How well do first-principles methods describe Pt6Si5 (P21/m)?

### Density
| source | value | notes |
|---|---|---|
| r2SCAN+rVV10 | 13.05 g/cm³ | calculated |
| r2SCAN | 12.94 g/cm³ | calculated |
| lab | 13.373 g/cm³ | X-ray |